First-principles data

Within r2SCAN meta-GGA, orthorhombic Sn2Ag8Mg [No. 71] is found to have a bare conduction-electron plasma energy E_p of 6.37 eV, a lowest unscreened intraband plasma energy over electric-field directions of 5.88 eV, an energy of the lowest-lying plasmon of 8.97 eV, a −ε_1/ε_2 at 633 nm of 1.9, an α_s (opaque sample) of 19 % and a T_lum (film thickness 10 nm) of 34 %.